{"compound": "Pb5SnSe6", "space_group": "P2/m", "method": "HSE06", "heat of formation [eV atom⁻¹]": -0.58}
{"compound": "InRhBr6", "space_group": "C2", "system": "sheet, 1 layer", "method": "r2SCAN+D3(BJ)", "heat of formation [eV atom⁻¹]": -0.94}
{"compound": "HfZr2Cr2N5", "space_group": "C2/m", "method": "PET-OMat-S (machine-learned potential)", "heat of formation [eV atom⁻¹]": -1.22}
{"compound": "CoPS", "space_group": "P21/c", "method": "r2SCAN+rVV10", "heat of formation [eV atom⁻¹]": -0.69}